AM05 predicts that MgPtIn4 [I4/mcm] has a DOS within ~0.4 eV of EF of 0.380 states/eV per atom.
TM gives Hf3Ge2 [P4/mbm] a DOS within ~0.4 eV of EF of 0.653 states/eV per atom.
LAK predicts that TiWAs2 [Pmc2_1] has a DOS within ~0.4 eV of EF of 0.390 states/eV per atom.
r2SCAN gives FeCo6Ga3 [P2_1/m] a DOS within ~0.4 eV of EF of 0.486 states/eV per atom, a spin polarisation near the Fermi level of -30.56 % and a largest on-site spin moment of 3.057 μB.
r2SCAN gives a neutral O interstitial in Fe4PtNi3 [Pmma] (32-atom cell) a DOS within ~0.4 eV of EF of 0.643 states/eV per atom, a spin polarisation near the Fermi level of -57.43 %, a net spin magnetisation per cell of 56.79 μB and a largest on-site spin moment of 3.077 μB.
r2SCAN+SOC predicts that a neutral vacant yttrium site in YPd5Te [P4/mmm] (28-atom cell) has a DOS within ~0.4 eV of EF of 0.367 states/eV per atom.
EV93 gives a neutral vacant titanium site in TiNb2Ru4Al [R-3m] (32-atom cell) a DOS within ~0.4 eV of EF of 0.230 states/eV per atom.
HISS predicts that the neutral strontium self-interstitial in Sr2Pd4SnSb3 [P-4m2] (30-atom cell) has a DOS within ~0.4 eV of EF of 0.346 states/eV per atom.
HSE06 gives Ba2Pd5B4 [C2/m] a DOS within ~0.4 eV of EF of 0.212 states/eV per atom.
PBEsol gives CoPt4 [I4/mmm] a DOS within ~0.4 eV of EF of 1.272 states/eV per atom, a spin polarisation near the Fermi level of -15.97 % and a largest on-site spin moment of 1.964 μB.
HSE06 gives cubic perovskite SrFeO3 [Pm-3m] a DOS within ~0.4 eV of EF of 0.080 states/eV per atom, a spin polarisation near the Fermi level of 98.69 % and a largest on-site spin moment of 3.636 μB. Experiment gives it an ordered moment of 2.7 μB (cubic perovskite, for Fe, spiral order, near-stoichiometric oxygen).
PBEsol predicts that HfTaSb2 [P21] has a DOS within ~0.4 eV of EF of 0.501 states/eV per atom, a Voigt–Reuss–Hill shear modulus of 70.07 GPa, a Hill-averaged Young's modulus of 180.2 GPa, a maximum zone-centre vibrational frequency of the computational cell of 209.6 1/cm, an energy of mixing ΔE_mix (reference states: HfSb and TaSb, both in space group P213) of -6.064 meV/atom and a polycrystalline Poisson's ratio ν (Hill average) of 0.286.